Calculated properties

Calculations on MgTi₂Sn (P4/mmm) with r2SCAN yield a total magnetic moment per atom of 0.00 μB per atom.
With r2SCAN, we obtain for UO₂(H₃PO₂)(H₂PO₂)₂ (P2₁2₁2₁) an effective hole mass parallel to b of 2.8 m₀, a hole effective mass along the a axis of 11 m₀ and a c-axis hole effective mass of 18 m₀.
Calculations on K2CaCdBi2 (Ibam) with r2SCAN+rVV10 yield a zz component of the K electric-field-gradient tensor in its principal axis system of -0.89 ×10²¹ V/m², an EFG asymmetry parameter η at the K site of 0.50, a magnitude of e²qQ/h at the K site of 1.30 MHz, a maximum potassium nuclear quadrupole resonance (NQR) frequency of 0.677 MHz, a zz component of the Ca electric-field-gradient tensor in its principal axis system of 1.14 ×10²¹ V/m² and an EFG asymmetry parameter η at the Ca site of 0.70.
Calculations on Ba₂MnPt₄Sn₃ (P-4m2) with r2SCAN yield a plasma energy ħω_p of 2.95 eV, an rms Fermi velocity ⟨v_F²⟩^(1/2) of 4.15 ×10⁵ m/s, a ρλ of 26.7 ×10⁻¹⁶ Ω m², an ω_p,min of 1.09 eV, a maximum plasma energy ħω_p of 3.54 eV and a best-axis ρλ of 19.0 ×10⁻¹⁶ Ω m².
With r2SCAN, we obtain for ordered CoAs₀.₅P₀.₅ (Pmn2₁) a J_s of 0.15 T and a spin polarization P at the Fermi energy of 47 %.
With r2SCAN, we obtain for Y₂S₆O₂₁ (P-1) a conduction-band density-of-states effective mass of 4.0 m₀, a N_c at 300 K of 2e+20 per cm³, a splitting between the lowest and second-lowest conduction bands of 0.08 eV, a m_h of 47 m₀, a hole DOS mass m_dh of 14 m₀ and a valence band effective density of states N_v at 300 K of 1.4e+21 per cm³.
With HSE06, we obtain for Ba₅Sr₂Nb₃O₁₅ (I4) a max. abs. magnetic moment per O atom (within atomic spheres) of 0.31 Bohr magnetons.
Calculations on Ta3WRu2 (P4/mmm) with r2SCAN yield a Ta 5d projected DOS at the Fermi level (states/eV per Ta atom) of 0.47, a W 5d projected DOS at the Fermi level (states/eV per W atom) of 0.22 and a Ru 4d projected DOS at the Fermi level (states/eV per Ru atom) of 0.68.
With r2SCAN+rVV10, we obtain for C₇H₁₆N₆O₃ (P-1) a C 2p orbital occupancy per atom of 2.6, a mean energy of the filled carbon 2p states measured from the valence band edge of -5.94 eV, a H 1s orbital occupancy per atom of 0.5, a mean energy of the filled hydrogen 1s states measured from the valence band edge of -7.04 eV, an O 2p orbital occupancy per atom of 4.9 and a mean energy of the filled oxygen 2p states measured from the valence band edge of -4.67 eV.
With r2SCAN+rVV10, we obtain for Rb₂K₅O₂Br₃ (I4/mmm) a minimum K–O interatomic distance of 2.57 Å, a minimum Rb–O interatomic distance of 2.65 Å and a minimum K–Br interatomic distance of 3.49 Å.
Calculations on CoCrV4O12 (P1) with r2SCAN+U yield an elastic tensor component C24 of 5.5 GPa, an elastic tensor component C25 of -6.3 GPa, an elastic tensor component C26 of 13.5 GPa, an elastic tensor component C34 of 1.7 GPa, an elastic tensor component C35 of 11.5 GPa and an elastic tensor component C36 of -6.2 GPa.
Calculations on Na2AcScTe4 (P2/m) with r2SCAN+rVV10 yield an electron effective mass along b of 0.45 m₀, a m_e* (11° from a*) of 0.72 m₀ and a m_e* (11° from [001]) of 1.6 m₀.